YBiSSe2 (R3m), sheet, 1 layer / LDA / formation energy -1.16 eV per atom
Ba2TiTaO6 (#123), neutral Ti self-interstitial (Ti(i)), 30-atom cell, μ_i = μ_i(pure element) / SevenNet-l3i5 (machine-learned potential) / formation energy 5.11 eV
Cd2SeTe (#156) / RPBE (remark: doubtful: it includes the strain energy of another functional's geometry) / formation energy -0.54 eV per atom
TiSiC2 (#160) / HSE03 / calculated widest gap near the Fermi level 1.918 eV / calculated gap between filled and empty levels 1.918 eV
wurtzite SiGe (P63mc), Bi substituting for Ge, 1 in 18 / PET-OMAD-S (machine-learned potential) / substitution energy 1.35 eV
(0001) α-quartz SiO2 surface, film thickness 7.4 Å / PBE0@PBE / ionization potential 10.23 eV [measured: SiO2 (amorphous): ionisation energy 9.4 eV]
CdIn3 (P63/mmc), (0001) surface, 13.5 Å film / PET-OMat-S (machine-learned potential) / surface energy 0.24 J/m²
(110) Fe3MnPtNi surface (#99), film thickness 3.6 Å / PBEsol / surface energy 2.66 J/m²
2H-MoSe2, neutral Mo-on-Se antisite defect (Mo(Se)), 24-atom supercell at +3.6% (0001) epitaxial strain / rev-vdW-DF2 / mean outward shift of the defect site's first shell of neighbours -0.077 Å / largest shift of a host atom 0.077 Å
(0001) InCu3O2 surface (#166), film thickness 9.7 Å / PBE+U / electron affinity 4.29 eV
(001) HfSnO4 surface (#14), film thickness 8.0 Å / r²SCAN / ionization potential 6.85 eV
RuO2 (P42/mnm), (001) surface, 7.7 Å film / r²SCAN (remark: doubtful: it includes the strain energy of another functional's geometry) / surface energy 2.05 J/m²
(101) CuO surface (#131), film thickness 10.3 Å / PBEsol / surface energy 0.96 J/m²
(100) Cs5ClBr4 surface (#87), film thickness 5.6 Å / PET-OMAD-S (machine-learned potential) / surface energy 0.11 J/m²
Ba5Si3 (#130), As-on-Si substitution (As(Si)) (next to 1 Si), 1/12 substitution / PBEsol / substitution energy -1.40 eV
(001) GeSiO4 surface (#4), film thickness 21.1 Å / MACE-MPA-0 (machine-learned potential) / surface energy 1.39 J/m²
cubic V3Si / PBE (remark: doubtful: the average over energy may be far from the value at the Fermi level itself, and can even change the other way) / density of states within about 0.4 eV of the Fermi level 1.169 states/eV per atom
WMo3S8 (Pmm2), N substituting for S (site 1 of 4), 1 in 16 / MACE-MPA-0+D3(BJ) (machine-learned potential) / substitution energy 2.41 eV
In2Ga2AlP5 (#160) / revPBE+D3(BJ) / calculated band gap 1.00 eV
(100) matlockite-type SrFBr surface, film thickness 4.2 Å / rVV10 / ionization potential 7.07 eV
(100) Si2CGe surface (#31), film thickness 10.0 Å / PBE / calculated smallest direct gap 0.594 eV
HfZrSi2SeS (#99) / PBEsol / calculated band gap 0.00 eV
RuNi3N (C2/m), (010) surface, 11.8 Å film / r2SCAN+rVV10 (remark: doubtful: it includes the strain energy of another functional's geometry) / surface energy 2.85 J/m²
Pb2SnSSe2 (P3m1), (11-20) surface, 8.6 Å film / HSE06 / calculated band gap 1.54 eV